Calculated properties

the Ag4Nd3Si4 (121) surface (Immm) was studied in r2SCAN (remark: on (121), nearest to Si), where its energy of dissociatively adsorbed H2 with adjacent fragments, using the r²SCAN functional equals -0.61 eV.
Within r2SCAN, the GeN3Ti4 (10-13) surface (P63/mmc) (remark: on the TiGeN side of (10−13), nearest to Ti) is found to have an energy of dissociatively adsorbed H2 with adjacent fragments, using the r²SCAN functional of -2.64 eV.